Calculated properties

Within r2SCAN+rVV10, KSc₃O₅ (space group C2/m) is found to have a heat of formation of -3.5 eV per atom.

Within r2SCAN+rVV10, Sr₃Ni₄ (space group P-3m1) is found to have a heat of formation of 0.0 eV per atom.

Within DFT (r2SCAN), LaSn (space group Pnma) is found to have a heat of formation of -0.9 eV per atom.

RbY₂BiTe₂ (space group P-3m1) was studied in r2SCAN+rVV10, where its heat of formation equals -1.5 eV per atom.

Mg₂₄Zn₄CrV₃O₃₂ (space group C2/m) was studied in r2SCAN+U, where its heat of formation equals -2.7 eV per atom.

Within DFT-PBEsol, Nb₂MoO₃ (space group P4/mmm) is found to have a heat of formation of -1.9 eV per atom.

ScZr₅ZnSb (space group Immm) was studied in r2SCAN+rVV10, where its heat of formation equals -0.3 eV per atom.

TeSe₃ (space group P3₁21) was studied in r2SCAN+rVV10, where its heat of formation equals 0.0 eV per atom.

Within DFT (r2SCAN), Li₂Mg₃Ge₂Se₈ (space group P2₁/m) is found to have a heat of formation of -1.0 eV per atom.

Within DFT (r2SCAN), Sr₁₁Ta₃O₁₈ (space group P-3) is found to have a heat of formation of -3.1 eV per atom.

Ti₃N (space group R-3c) was studied in DFT (r2SCAN), where its heat of formation equals -1.1 eV per atom.

Y₃MgN (space group Pm-3m) was studied in r2SCAN+rVV10, where its heat of formation equals -0.9 eV per atom.

Ba₂AlSbTe₂ (space group Pnma) was studied in r2SCAN+rVV10, where its heat of formation equals -1.4 eV per atom.

Within r2SCAN+U+rVV10, TiSnF₈ (space group P2₁) is found to have a heat of formation of -3.1 eV per atom.

Within hybrid DFT (HSE06), BaSn₂O₅ (space group P-1) is found to have a heat of formation of -2.0 eV per atom.

Mg₈HfSi₇F₄₈ (space group R-3) was studied in DFT (r2SCAN), where its heat of formation equals -3.7 eV per atom.

L12 ScIr3 (space group Pm-3m) was studied in DFT (r2SCAN), where its heat of formation equals -0.7 eV per atom.

Within DFT (r2SCAN), Ho₂Ni₂Al (space group Immm) is found to have a heat of formation of -0.6 eV per atom.

WRu₃ (space group P6₃/mmc) was studied in DFT (r2SCAN), where its heat of formation equals -0.1 eV per atom.

Within DFT (r2SCAN), Lu2BeS4 (space group Pnma) is found to have a heat of formation of -2.0 eV per atom.

BaO (space group P4/nmm) was studied in DFT (r2SCAN), where its heat of formation equals -2.6 eV per atom. When BaO (Fm-3m) is measured, the formation enthalpy is -554 kJ/mol, or -2.87 eV/atom (298 K).

Within DFT (r2SCAN), MnHf₄N₅ (space group I4/m) is found to have a heat of formation of -1.7 eV per atom.

KYTiSnO₆ (space group P2₁/c) was studied in r2SCAN+rVV10, where its heat of formation equals -2.9 eV per atom.

Within r2SCAN0, Rb₂Y₃BO₄N₂ (space group R-3m) is found to have a heat of formation of -2.5 eV per atom.

Within hybrid DFT (HSE06), BiMn₃(IO₃)(SeO₃)₇ (space group P1) is found to have a heat of formation of -0.9 eV per atom.

Sc₂(CN₂)₃ (space group Pm) was studied in DFT (r2SCAN), where its heat of formation equals -0.7 eV per atom.

Within DFT (r2SCAN), Cs₃Rb₂Ti₈O₁₈ (space group Pm) is found to have a heat of formation of -3.0 eV per atom.

CsTi₃GaBi₄ (space group P6/mmm) was studied in r2SCAN+rVV10, where its heat of formation equals -0.3 eV per atom.

Within DFT (r2SCAN), CsTa₁₄W₂₀Sb₄ (space group P4/mmm) is found to have a heat of formation of -0.1 eV per atom.

LiRhCdSn (space group F-43m) was studied in DFT (r2SCAN), where its heat of formation equals -0.4 eV per atom.

Within DFT (r2SCAN), Ni3GeSi5 (space group P-3m1) is found to have a heat of formation of -0.3 eV per atom.

Within DFT (r2SCAN), Pd₃Ag₂Au₄ (space group P31m) is found to have a heat of formation of -0.1 eV per atom.